Computed values

crystal  symmetry  system  theory  remark  result
(001)-oriented MgZrSb surface  I4/mmm  14.7 Å thick film  MS-B86bl  -  density of states within about 0.2 eV of the Fermi level 0.500 states/eV per atom
Sr2CaAl9  R-3m  -  r²SCAN  -  lattice constant a 5.747 Å; lattice constant c 27.07 Å
Ba2Ca7  P-31m  -  r2SCAN+D3(BJ)  doubtful: it includes the strain energy of another functional's geometry  energy of formation 0.0 eV per atom
HfCrFeAl  F-43m  (110) surface, 8.6 Å film  LDA  -  largest spin moment on one atom 2.953 μB
CrB-type scandium monosilicide  -  point defect Ca_Sc, sublattice concentration 1/14  r2SCAN+rVV10  doubtful: it includes the strain energy of another functional's geometry  substitution energy 1.2 eV
(0001)-oriented Ti6Bi2N surface  P-3m1  9.6 Å thick film  r²SCAN  -  mean distance to the nearest neighbour 2.263 Å; distance between the film's outermost nuclei 7.880 Å; shortest distance between two atoms 2.045 Å
KLiZnO2  C2/m  -  OFR2  -  calculated smallest direct gap 2.297 eV
Fe6Pt3PdNi2  P4/mmm  -  GGA-PBEsol  -  density of states within about 0.4 eV of the Fermi level 0.808 states/eV per atom; spin polarisation near the Fermi level -44.20 %; shear modulus (Hill average) 108.7 GPa; Young's modulus (Hill average) 279.9 GPa; elastic constant C11 425.5 GPa; elastic constant C12 81.61 GPa
Sb2SSeTe  P1  neutral Te vacancy (site 1 of 3), 30-atom cell  HSE06+D3(BJ)  -  calculated widest gap near the Fermi level 0.643 eV; calculated gap between filled and empty levels 0.643 eV
Cd2GeSiP4  I-4  -  r²SCAN  -  bulk modulus 79 GPa
BaMgCuAs2  I-4m2  -  r²SCAN  -  lattice constant a 4.215 Å; lattice constant c 12.98 Å
Zr10Ga6N  P-31m  (10-11) surface, 8.7 Å film  HSE  -  calculated band gap 0.0 eV